First-principles data

crystal & space group & system & functional & mean atomic volume [A^3/atom] \\
\hline
RbAlPH & P63mc & +3% biaxial strain in the (0001) plane & PET-OMAD-S (machine-learned potential) & 22.1 \\